compound	space group	case	functional	result
triclinic GaB4As3PSb	No. 1	at a pressure of 3 GPa	r²SCAN	hole effective mass (harmonic mean over directions) 0.222 mₑ
monoclinic Cd6S2SeTe3	No. 8	+1% equibiaxial strain in (001)	PBEsol	hole effective mass (harmonic mean over directions) 0.131 mₑ; E_strained − E_unstrained 0.938 meV atom⁻¹; mean in-plane stress (negative in compression) 0.528 GPa